DFT results

At the r²SCAN level, the (211) surface of cubic Zr12ZnAl3 intermetallic (space group Im-3m) shows a γ_surf of 1.93 J/m^2.
At the GGA-PBEsol level, the (10-10) surface of hexagonal Ta3WN4 (tantalum tungsten nitride) (space group P-6m2) shows a γ_surf of 2.15 J/m^2.
At the r²SCAN level, the (0001) surface of trigonal Mn2Rh3Sb (manganese rhodium antimonide) (space group P-3m1) shows a γ_surf of 1.54 J/m^2.
At the r²SCAN level, the (001) surface of monoclinic SrCa2N2 (strontium calcium nitride) (space group C2/m) shows a γ_surf of 0.77 J/m^2.
At the r²SCAN level, the (0001) surface of rhombohedral ScSnO2 (scandium tin oxide) (space group R-3m) shows a γ_surf of 0.44 J/m^2.
According to r²SCAN, the (010) surface of monoclinic TiCuLaSrO6 (space group P2/c) has a γ_surf of 1.23 J/m^2.
At the r²SCAN level, the (110) surface of cubic Ni24Ir5 intermetallic (space group I-43m) shows a γ_surf of 2.32 J/m^2.
According to r²SCAN, the (111) surface of orthorhombic Ac2NiN (actinium nickel nitride) (space group Cmcm) (no spin) has a γ_surf of 0.66 J/m^2.
According to r²SCAN+rVV10, the (113) surface of NiSi3 (space group P21/m) (no spin) has a γ_surf of 1.20 J/m^2.
According to r²SCAN, the (011) surface of Sr2VO4I (space group Pbcm) has a γ_surf of 0.45 J/m^2.
At the r²SCAN+U+rVV10 level, the (0001) surface of rhombohedral Ni2CsSiAsO7 (space group R-3) shows a γ_surf of 0.18 J/m^2.
According to r²SCAN, the (111) surface of Cr3Si-type PtNb3 has a γ_surf of 2.57 J/m^2.
At the r²SCAN+rVV10 level, the (10-11) surface of hexagonal BaSn3 intermetallic (space group P6_3/mmc) shows a γ_surf of 0.50 J/m^2.
According to r²SCAN, the (10-13) surface of hexagonal Nb14CrB30 (niobium chromium boride) (space group P6/mmm) has a γ_surf of 2.25 J/m^2.
At the r²SCAN level, the (051) surface of orthorhombic Ni3Ga2Si4 (nickel gallium silicide) (space group Immm) (no spin) shows a γ_surf of 1.43 J/m^2.
According to r²SCAN, the (041) surface of WSi2 (space group C2/c) has a γ_surf of 2.03 J/m^2.